First-principles data

We ran HSE06 hybrid DFT on the (11-20) surface of CuSiAsS (R3m) (7.5 Å film) and found that its calculated lowest direct bandgap is 1.528 eV.